DFT results

crystal; functional; Co-C separation at the saddle point for the dissociating bond [Å]; absolute value of the transition-state imaginary frequency, frozen slab [1/cm]; Bader charge on the adsorbate in the transition state (net) [e]; ZPVE correction to the forward barrier height [eV]
dissociation of adsorbed Co(CH₃CH(CH₃)NCHCNCH(CH₃)CH₃) into adsorbed Co and adsorbed CH₃CH(CH₃)NCHCNCH(CH₃)CH₃ on Co/Si-terminated CoSi(100); rev-vdW-DF2; 3.60; 36; -1.38; -0.01